Simulation summary

We ran DFT-r2SCAN on Cl on C's site at the C core of the Frank partial of vacancy type in SiC (P63mc) (4H polytype, Burgers vector 1/4[0001], line along ⟨11-20⟩, fault plane (0001), lowest core structure found, one defect per 12.3 Å of line) and found that its distance from Cl to its nearest atom (in the bulk, charge +3) is 2.28 Å and its Löwdin charge of Cl (in the bulk, charge +3) is 0.12 e.